compound	functional	remark	computed band gap (tail states included) [eV]
amorphous Si91Al9 oxide	r²SCAN	a learned potential made the glass	5.21
amorphous Mg-Al-Si-O (cation ratio Mg:Al:Si = 50:31:19)	HSE06	a learned potential made the glass	5.00
amorphous Si91Ti9 oxide	HSE06	a learned potential made the glass	5.78
amorphous Al-Si-Y-O (cation ratio Al:Si:Y = 54:36:10)	HSE06	a learned potential made the glass	5.50
amorphous Ta14.7Si12.8Y9.2O38N25.3	HSE06	a learned potential made the glass	3.60
amorphous Al40.5La36Si16.5Ta7 oxide	r²SCAN	a learned potential made the glass	4.38
amorphous Al-Mg-O (cation ratio Al:Mg = 55:45)	HSE06	a learned potential made the glass	4.84
amorphous Al-Si-Ta-Y-O (cation ratio Al:Si:Ta:Y = 40.5:37.5:12:10)	HSE06	a learned potential made the glass	5.11
amorphous Si19.9Al15.7Y3.1O47.8N13.5	HSE06	a learned potential made the glass	4.60
amorphous Al-doped SiO2 (22 cation % Al)	HSE06	a learned potential made the glass	6.30